Formula, Space group, Method, Lowest optical phonon frequency at Γ (imaginary shown as negative) [cm-1]
VTiC₂, "P4/mmm, no. 123", PET-OMat-S (machine-learned potential), 291.9